Simulation summary

rVV10 run on Mo1 Se2 Te6 W3 (P3m1), +1.2% [1-100] uniaxial strain finished: volume = 25.4 Å³ per atom
r²SCAN+SOC run on In1 Sr4 Zn1 (P4/mmm), -2.4% [001] uniaxial strain finished: volume = 38.6 Å³ per atom
PBEsol run on MgZn3Si2S8 (R-3m) finished: volume = 17.8 Å³ per atom
r²SCAN run on BeCdSSe (Pmm2) finished: volume = 20.9 Å³ per atom